Calculated properties

Q: What does LDA give for the (0001) surface of hcp Fe [P63/mmc] (7.6 Å film) (remark: doubtful)?
A: The E_surf is 3.56 J m-2.
Experimentally, Fe (Im-3m) has a mean surface energy of 1.95 J/m².